Calculated properties

1. bare (101) surface of anatase TiO2, ordered monolayer of the carboxylic acid C5H10O2 (R-COOH → RCOO* + H*, R = butyl, H* on a surface anion): optB88-vdW on rev-vdW-DF2 geometries (remark: not checked against measurements; a small difference, which magnifies errors) reaction energy per additional molecule as coverage goes from 2.58 to 3.45 nm⁻² (negative if favourable) -1.7 eV
2. clean monoclinic HfO2(-111), ordered monolayer of the amine C8H19N (R-NH2 → RNH2*, R = octyl): r2SCAN+rVV10 on rev-vdW-DF2 geometries (remark: not checked against measurements; a small difference, which magnifies errors) reaction energy per additional molecule as coverage goes from 2.29 to 4.58 nm⁻² (negative if favourable) -1.4 eV
3. methylated a-SiO2 representing SiOCH, with surface densities of 2.8 nm⁻² for Si-CH3 and 1.4 nm⁻² for OH, inhibitor layer of dichlorodimethylsilane (bound by SiMe2Cl2 + H* → SiC2H6Cl* + HCl), 1.45 nm² cell: rev-vdW-DF2//r2SCAN+rVV10 (remark: r2SCAN+rVV10 missed its lab check on layers' densities and losses; another form might fill its gaps; one patch of a glass that a learned potential made; the slab may have a lower form; this layer may not form) incremental reaction energy per molecule from 0 to 0.7 molecules per nm² -0.40 eV, incremental reaction energy per molecule from 0.7 to 1.4 molecules per nm² 0.80 eV
4. bare Cu(111) surface, inhibitor layer of pentanenitrile (bound by BuCN → C5H8N* + ½ H2), 1.48 nm² cell: rev-vdW-DF2//r2SCAN+rVV10 (remark: r2SCAN+rVV10 missed its lab check on layers' densities and losses; this layer may not form) incremental reaction energy per molecule from 4 to 4.7 molecules per nm² 0.24 eV, incremental reaction energy per molecule from 4.7 to 5.4 molecules per nm² 0.29 eV
5. Cu2O(100) with a bridging OH density of 5.6 nm⁻², as a model of the native oxide on Cu, inhibitor layer of acetic acid (bound by AcOH + OH* → C2H3O2* + H2O), 1.43 nm² cell: r2SCAN+rVV10 (remark: this method missed its lab check on layers' densities and losses) incremental reaction energy per molecule from 4.2 to 4.9 molecules per nm² -0.24 eV, incremental reaction energy per molecule from 4.9 to 5.6 molecules per nm² -0.08 eV
6. non-crystalline Al2O3 with 7.2 surface OH groups per square nanometer, inhibitor layer of 1-octanethiol (bound by OctSH + OH* → C8H17S* + H2O), 1.11 nm² cell: optB88-vdW//r2SCAN+rVV10 (remark: r2SCAN+rVV10 missed its lab check on layers' densities and losses; one patch of a glass that a learned potential made; the full layer is unfavourable at 200 °C and 100 Pa; the slab has a lower form) incremental reaction energy per molecule from 3.6 to 4.5 molecules per nm² 0.07 eV, incremental reaction energy per molecule from 4.5 to 5.4 molecules per nm² 0.10 eV
7. bare W(110), inhibitor layer of acetone (bound by acetone → C3H5O* + ½ H2), 1.48 nm² cell: r2SCAN+rVV10 (remark: this method missed its lab check on layers' densities and losses) incremental reaction energy per molecule from 0 to 0.7 molecules per nm² -2.08 eV, incremental reaction energy per molecule from 0.7 to 1.3 molecules per nm² -2.12 eV, incremental reaction energy per molecule from 1.3 to 2 molecules per nm² -2.15 eV, incremental reaction energy per molecule from 2 to 2.7 molecules per nm² -2.35 eV, incremental reaction energy per molecule from 2.7 to 4 molecules per nm² -1.23 eV, incremental reaction energy per molecule from 4 to 4.7 molecules per nm² -0.75 eV
8. amorphous Si3N4 film surface with NH2 and NH site densities of 4.3 and 4.3 nm⁻², respectively, inhibitor layer of 1,2-ethanedithiol (bound by ethanedithiol + NH2* → C2H5S2* + NH3), 1.16 nm² cell: r2SCAN+rVV10 (remark: this method missed its lab check on layers' densities and losses; one patch of a glass that a learned potential made; the slab has a lower form; this layer may not form) incremental reaction energy per molecule from 0 to 0.9 molecules per nm² -0.49 eV, incremental reaction energy per molecule from 0.9 to 1.7 molecules per nm² -0.35 eV, incremental reaction energy per molecule from 1.7 to 2.6 molecules per nm² -0.39 eV, incremental reaction energy per molecule from 2.6 to 3.4 molecules per nm² 0.06 eV, incremental reaction energy per molecule from 3.4 to 4.3 molecules per nm² 0.30 eV